## Li2PdH4 (I4/mmm, tetragonal), neutral Pd-on-Li antisite, 28-atom cell, μ_i = μ_i(pure element)
GGA-PBEsol results
ΔE_f: 1.9 eV

## CdCo2Sb2P6O24 (R-3, rhombohedral)
GGA-PBE results
max. atomic spin moment m_s: 2.985 μ_B

## NdRh2Si2(100) surface (I4/mmm, tetragonal), film 8.0 angstroms in thickness
GGA-PBE results
remark: doubtful: it includes the strain energy of another functional's geometry
surface formation energy: 1.9 J m-2

## TaWSe4, Sb substituting for W in a sheet, 25% Sb
r²SCAN results
work function Φ: 5.5 eV